ScHf3Al12 [P4mm, #99], ε = -3% along [001], all other strain components zero
functional: SevenNet-l3i5 (machine-learned potential)
energy relative to the unstrained cell: 7.141 meV/atom
uniaxial stress, positive in tension: -4.491 GPa

NiCuAl2 [P2/m, #10], -0.5% (001) biaxial strain
functional: DFT-PBEsol
calculated band gap: 0.00 eV